{"formula": "trimethylsilylated amorphous SiO2 (2.1 OSi(CH3)3 nm⁻², 2.1 OH nm⁻²)", "case": "etch step (*O)3Si(OSi(CH3)3) + HF(g) → (*O)3SiF + Si(CH3)3(OH)(g) (HF replacing OSi(CH3)3), Si center with Si-O distances of 1.59, 1.61, 1.65 and 1.65 Å before reaction, 1.59 Å bond cleaved, 1.45 nm² simulation cell", "xc": "r2SCAN+rVV10", "remark": "one patch of a glass that a learned potential made; one site of one small amorphous model; the product has a lower form", "top of the slab's occupied states relative to vacuum at the end of the step, with any evolved gas removed [eV]": -7.21, "lowest unoccupied orbital energy ε_LUMO of the slab relative to E_vac (post-step, any volatile product removed) [eV]": -1.59}